Simulation summary

- a Si dangling bond (backed by three O) with added Br near the interface of SiO2 on Si0.75Ge0.25(110) strained to Si, 4.3 Å into the amorphous SiO2 from interface 2: HSE06 (remark: one site in one model; the site was built around H, so may be tight; a lower structure may be missing; not checked against measurements) binding energy (positive if bound) relative to a free Br atom (charge 0 before and after) 3.76 eV, binding energy (positive if bound) relative to a free Br atom (Fermi level at the VBM of Si0.75Ge0.25) 3.19 eV, binding energy (positive if bound) relative to a free Br atom (Fermi level at mid-gap of Si0.75Ge0.25) 3.64 eV, binding energy (positive if bound) relative to a free Br atom (Fermi level at the CBM of Si0.75Ge0.25) 3.76 eV
- bare Pt(111) surface, F atom (in F5W; bonded to W; F-W 1.87 Å) of the adsorbed product of the step WF6 → WF5* + F*, surface concentration Γ = 0.94 nm⁻²: PBEsol ΔSCF on r2SCAN+rVV10 geometries (remark: its lab check passed, but had no case like this; the program warned about the relaxation's electronic state; the product may have lower forms; a charge-transfer final state, so the main line may lie higher) core-level F 1s binding energy (from the Fermi level, calibrated to one measured line) 683.61 eV
- fcc Ir, Σ5 (310)[001] symmetric tilt GB, 44-site bicrystal, 3.9 Å wide at its narrowest, GBs every 14 Å, 450 eV basis cutoff, strained along the GB normal at 0 K with lateral lattice constants fixed, ε = 0 at the pristine bicrystal length, positive = tensile: RPBE normal stress (at 0% strain) 0.1 GPa, normal stress (at 3% strain) 13.4 GPa, normal stress (at 6% strain) 23.6 GPa, normal stress (at 9% strain) 27.3 GPa
- HfO2 + 6.25 at.% Gd (cation basis), orthorhombic Pbca, antipolar, with 1.56% of O sites empty to balance the dopant charge, in-plane cell vectors of the polar phase's (111) plane scaled by +2% biaxial strain, own orientation of lowest energy, one special quasi-random Hf30Gd2O63 cell: PBEsol (remark: not checked against measurements) energy relative to the polar Pca21 film -8.9 meV per formula unit
- *HCOOH → *COOH + *H on CO*-precovered Ru(10-15), 8.9 CO* nm⁻², 1.35 nm² surface supercell: RPBE//rev-vdW-DF2 (remark: the barrier may be too high, as the path starts above the reactants' lowest state; the layer rearranges into a higher form than its reference, and a lower one may exist; the search may have missed a lower arrangement of the layer; any barrier to entering the layer is left out) energy of the transition state relative to the gas-phase reactant 1.00 eV
- wurtzite AlN with Be on 4.17% of the cation sites and Ti on 4.17% of the cation sites, stress-free, one quasi-random Al44Be2Ti2N48 cell: r2SCAN+rVV10 mean Born effective charge of Al (perpendicular to c) 2.56 e, mean Born effective charge of Al (along c) 2.72 e, mean Born effective charge of Be (perpendicular to c) 1.82 e, mean Born effective charge of Be (along c) 1.89 e, mean Born effective charge of Ti (perpendicular to c) 3.15 e, mean Born effective charge of Ti (along c) 3.71 e
- monoclinic ZrO2, Nb-Sr pair (Nb_Zr–Sr_Zr), charge -2, spin 1/2, about C1 symmetry, nucleus: Zr with 7 O at 2.06 to 2.27 Å, 3.41 Å from the atom with the most spin: PBEsol on HSE06 geometries (remark: not checked against measurements) quadrupole coupling eQVzz/h of ⁹¹Zr -22.4 MHz
- MgF2(110), ligand transfer F* + SiBr4 → Br* + SiFBr3, which hands Br to a top Mg atom (originally bonded to 5 F), surface unit cell of 1.58 nm²: HSE06-D3(BJ)//r2SCAN+rVV10 (remark: not checked against measurements; the ligand ends on another atom) reaction energy (from the separated reactants to the separated products) -0.19 eV, desorption energy of the gaseous product 0.56 eV
- gaseous AlCl2(OCH2CF3), name: dichloro(2,2,2-trifluoroethoxo)aluminium: binary-encounter-Bethe (BEB) theory on G0W0 levels//ωB97X-D3(BJ) (remark: not checked against measurements) total electron-impact ionization cross section at 12 eV 0.0327 Å², total electron-impact ionization cross section at 15 eV 1.48 Å², total electron-impact ionization cross section at 20 eV 4.72 Å², total electron-impact ionization cross section at 30 eV 10.2 Å², total electron-impact ionization cross section at 50 eV 15.4 Å², total electron-impact ionization cross section at 70 eV 17.0 Å²
- the gas-phase silylation HfI4 + SiH2Cl2 → Hf(SiHCl2)I3 + HI: transition-state theory with Eckart tunneling on r2SCAN-D4//ωB97X-D3(BJ) (remark: not checked against measurements) log10 of the rate constant in cm³ molecule⁻¹ s⁻¹ (100 °C, high-pressure limit) -39.4, log10 of the rate constant in cm³ molecule⁻¹ s⁻¹ (200 °C, high-pressure limit) -34.1, log10 of the rate constant in cm³ molecule⁻¹ s⁻¹ (300 °C, high-pressure limit) -30.6, log10 of the rate constant in cm³ molecule⁻¹ s⁻¹ (400 °C, high-pressure limit) -28.1
- rutile GeO2 [P42/mnm], Sb on Ge's site next to a vacancy of O, in its lowest form at each charge: HSE06 (remark: not checked against measurements) change in formation energy at a hydrostatic volume change of -1.5% (charge +1, Fermi level at the valence band top) 164 meV, change in formation energy at a hydrostatic volume change of +1.5% (charge +1, Fermi level at the valence band top) -172 meV, change in formation energy at -2% biaxial strain in the (001) plane (charge +1, Fermi level at the valence band top) 312 meV, change in formation energy at +2% biaxial strain in the (001) plane (charge +1, Fermi level at the valence band top) -374 meV, change in formation energy at -1% strain under uniaxial stress along [100] (charge +1, Fermi level at the valence band top) 40 meV, change in formation energy at +1% strain under uniaxial stress along [100] (charge +1, Fermi level at the valence band top) -57 meV
- first transition state in the aqueous oxidation of the Si-C bond of SiF3-CH2SiH3 (a cluster model of SiC or SiCO) by peracetic acid, 3 further explicit waters, etchant at 1 mol/L, multistep oxidation; at this point: 2 Si-O bonds form and H transfer: ωB97M-V/SMD//B3LYP-D4 Si-C Wiberg bond order (bond to the leaving group) 0.77, intrinsic atomic orbital charge on the central Si 1.89 e, intrinsic atomic orbital charge on the leaving C -1.11 e